Calculated properties

Ga2BP3 (space group Cc) by r2SCAN -> theoretical E_gap 1.30 eV
Ba2LaTaO6 (space group R-3), neutral Ba vacancy, 30-atom supercell, referenced to the pure elements by PBE -> energy of formation 8.04 eV
Al3GaAs4 (space group P-43m) by PBE -> conduction-band effective mass 0.14 m_0
GeSiO4(010) surface (space group P2_12_12), 9.4 Å thick layer by PBEsol (remark: doubtful: it includes the strain energy of another functional's geometry) -> E_surf 1.26 J/m^2
CsCl-type SiRu (space group Pm-3m), (110) surface, 8.2 Å film by PBEsol -> E_surf 1.95 J/m^2
WMoTe4 (space group Pmn2_1) by r²SCAN+D3(BJ) -> formation energy -0.20 eV atom⁻¹
AgAl (space group P3m1), neutral Ag vacancy (site 1 of 4), 32-atom cell, Ag-rich by PET-OMat-S (machine-learned potential) -> energy of formation 0.77 eV
α-tungsten(VI) oxide (space group P4/nmm), Ta at the W position, biaxial ε_∥ = -1% on (001), doping level 1/8 by SCAN -> theoretical width of the largest electronic gap close to E_F 1.137 eV, theoretical E_LUMO − E_HOMO 0.000 eV [measured: undoped WO3 (P21/c): band gap 2.75 eV (crystalline)]
tungsten telluride (space group Pmn2_1), free-standing 2D crystal, layer count 2 by LDA -> density of electronic states g(E) within roughly 0.2 eV on either side of the Fermi level 0.198 states/eV per atom
TiPtSi2 (space group Pmn21), (100) surface, 8.1 Å film by PBE -> density of electronic states g(E) within roughly 0.2 eV on either side of the Fermi level 0.500 states/eV per atom
LuN (space group Fm-3m), (001) surface, 14.3 Å film by PBE -> mean nearest-neighbour distance 2.320 Å, vertical distance between the film's topmost and bottommost nuclei 11.76 Å, minimum atomic pair distance r_min 2.291 Å
HfZr2TiO8 (space group Pm), Cu at the Ti position, 1/4 substitution by PBE -> net spin magnetic moment per cell 1.008 μ_B, largest atomic spin magnetic moment 0.473 μ_B
rock-salt TiC (space group Fm-3m), (001) surface, 10.7 Å film by r2SCAN -> density of electronic states g(E) within roughly 0.2 eV on either side of the Fermi level 0.137 states/eV per atom
Pt3Ge(010) surface (space group C2/m), 7.8 Å thick layer by PET-MAD-S 1.6 (machine-learned potential) -> E_surf 1.81 J/m^2
CdCuSe2 (space group R3m) by MACE-MPA-0 (machine-learned potential) -> Hill-averaged shear modulus G_H 10.57 GPa, Young's modulus (Voigt–Reuss–Hill average) 29.34 GPa, elastic stiffness c11 60.87 GPa, elastic stiffness c12 33.63 GPa, elastic stiffness c13 32.98 GPa, elastic stiffness c33 72.47 GPa
VCoAg(100) surface (space group Imm2), 4.4 Å thick layer by PW91 (remark: doubtful) -> density of electronic states g(E) within roughly 0.2 eV on either side of the Fermi level 1.263 states/eV per atom